Computed values

formula	space group	method	VBM offset between the two spin channels [eV]	onset of opposite-spin states above the bottom of the conduction band [eV]
KEu(SO4)2	P-1	r²SCAN	0.05	4.01
Ca2LaMoO6	P21/c, no. 14	r2SCAN+U	1.60	0.56
K2AgUCl8	P2/m, no. 10	r2SCAN+U	0.01	0.48
RaNiIO6	P312, no. 149	r²SCAN	0.58	1.01